Calculated properties

We ran r²SCAN+rVV10 on a free-standing (111) slab of polar orthorhombic (Pca21) HfO2 with 6 cation layers (polar axis c, with 1 × (OH⁻ added on the positive face and H⁺ added on the negative face), doped with 2 N for O and 1 O vacancy per 45 Å² cell, dopants in the middle layers) (remark: not checked against measurements; the doped film is only metastable) and found that its mean change on doping in the bond vectors of cation layer 1 (counted from the polarization's positive face) is 0.03 Å, its mean change on doping in the bond vectors of cation layer 2 (counted from the polarization's positive face) is 0.13 Å, its mean change on doping in the bond vectors of cation layer 3 (counted from the polarization's positive face) is 0.59 Å, its mean change on doping in the bond vectors of cation layer 4 (counted from the polarization's positive face) is 0.31 Å, its mean change on doping in the bond vectors of cation layer 5 (counted from the polarization's positive face) is 0.06 Å and its mean change on doping in the bond vectors of cation layer 6 (counted from the polarization's positive face) is 0.01 Å.
When an O atom (of a hydroxyl; neighbours Zn at 1.97 Å (which has 4 O), Zn at 1.97 Å (4 O), Zn at 2.10 Å (4 O); H at 0.986 Å; 0.99 Å from the defect) at interstitial H (charge +1; as a hydroxyl; nearest metals Zn at 2.4 Å, Zn at 2.5 Å, Zn at 2.6 Å, Ga at 2.9 Å and Zn at 3.2 Å) in amorphous oxide with a metal composition of In:Ga:Zn = 2:1:3 (broadening of 1 eV, energy axis shifted so the ZnO peak matches experiment) is calculated with r²SCAN with half a core hole (remark: not checked against measurements; a learned potential made the glass; includes a lasting rearrangement of the glass), the peak cross-section of the O K-edge absorption (the only peak) is 1.55 Mb.
We ran rev-vdW-DF2 on the reaction Al(EtCp)Cl2* → Al(EtCp)Cl* + Cl* on Al-terminated NiAl(100) and found that its Al-Cl distance in the transition state (breaking bond) is 3.11 Å, its magnitude of the transition state's imaginary frequency (rigid slab) is 75 cm-1 and its zero-point correction to the forward barrier is -0.04 eV.
When a Zn atom (bonded to 4 O; 3.98 Å from the defect) at an O vacancy (charge +2; the missing O was bonded to 2 In and 2 Zn; nearest metals In at 2.4 Å, Zn at 2.5 Å, Zn at 2.7 Å, In at 2.8 Å and Zn at 2.9 Å) in amorphous oxide of In and Zn in the atomic ratio 1:2 is calculated with r2SCAN meta-GGA (remark: not checked against measurements; a learned potential made the glass; includes a lasting rearrangement of the glass; without the cell's charged background, about 0.2 eV higher per unit of positive charge; with the core hole its sign may differ), the initial-state Zn 1s binding-energy shift (relative to its element's mean in the defect-free film) is 0.40 eV and the initial-state Zn 1s binding-energy shift (relative to the same atom without the defect) is 0.30 eV.
When a 4-atom Co cluster on Si(111), with one CH3 on each top Si atom (unreacted with the surface) is calculated with HSE06+D3(BJ)//r²SCAN+rVV10 (remark: the same calculation in r2SCAN+rVV10 missed its lab check; may include a change of the surface itself; an atom lies within the surface; the lowest form lies wholly beneath the top layer; the two forms lie at unlike depths, so it's no preference of shape; its magnetic state differs between methods; the flat form isn't level), the energy of the heaped or upright form less the flat-lying form is 2.86 eV.
When a Si dangling bond (backed by two Si and one O) with added Cl near the interface of HfO2/SiO2 on Si(001) (0.5 Å into the Si from interface 4, the lower (001) face of Si against SiO2) is calculated with HISS (remark: one site in one model; the site was built around H, so may be tight; a lower structure may be missing; not checked against measurements), the binding energy (positive if bound) relative to a free Cl atom (charge 0 before and after) is 4.39 eV, the binding energy (positive if bound) relative to a free Cl atom (Fermi level at the VBM of Si) is 4.04 eV, the binding energy (positive if bound) relative to a free Cl atom (Fermi level at mid-gap of Si) is 4.39 eV and the binding energy (positive if bound) relative to a free Cl atom (Fermi level at the CBM of Si) is 4.39 eV.
When incoming B atom adsorbed on Mo(110) with 24.0 B per nm² already on the surface (supercell area of 1.75 nm²) is calculated with rev-vdW-DF2 (remark: this method missed its lab check on clean surfaces; the search may have missed a lower arrangement of the layer), the formation energy (against BH3(g) and H2(g)) is -2.02 eV.
We ran r²SCAN on HSE06 geometries on C_As–V_As in gallium arsenide (charge +1, spin 1/2, about Cs symmetry, nucleus: Ga with 4 As at 2.45 to 2.47 Å, 3.99 Å from the atom with the most spin) (remark: this charge is never the stable one) and found that its net spin on the atom (in its Voronoi cell) is 0.015 electrons.
We ran HSE06 hybrid DFT on B_i near the a-SiO2/a-InGaZnO4 interface (0.6 Å into the amorphous SiO2 from interface 2, bonded to 3 O at charge +3, bonded to 3 O at charge +1, Fermi level at the VBM of amorphous InGaZnO4, against α-rhombohedral B) (remark: one site in one model; includes a wider rearrangement of the stack; the defect moves or rebonds away from this site; not converged with the cell's size; an unsure charge correction; not checked against measurements) and found that its formation energy (charge +3) is -9.46 eV.
We ran PBEsol ΔSCF on r²SCAN+rVV10 geometries on an O atom (bonded to C and Hf; one of 4 alike) of intact adsorbed Hf(OEt)4 on a-SiO2 with CH3 bonded to surface Si at 4.1 groups/nm² (surface coverage 0.34 nm⁻²) (remark: its lab check passed, but had no case like this; one small patch, and a learned potential made the glass) and found that its core-level O 1s binding energy (from the vacuum level of the adsorbate-free surface, calibrated to one measured line) is 535.83 eV and its core-level O 1s binding-energy shift (relative to the substrate's own line) is -1.47 eV.
We ran rev-vdW-DF2 on Ir substituting for one Rh atom in the first layer of the Rh(111) surface (remark: this method missed its lab check on pure metals) and found that its substitution energy (Ir taken from solid Ir, Rh returned to solid Rh) is 0.05 eV and its segregation energy (from the like site 4.3 Å deep, negative if this site is favored) is 0.13 eV.
When an O atom (bonded to 2 In and 2 Ga at 1.98 to 2.27 Å) in amorphous oxide of In and Ga in the atomic ratio 2:1 (undefected host, quenched structure no. 6) is calculated with HSE06 on r²SCAN geometries (remark: such values missed their lab check; a learned potential made the glass), the quadrupole coupling C_Q of ¹⁷O is 2.11 MHz.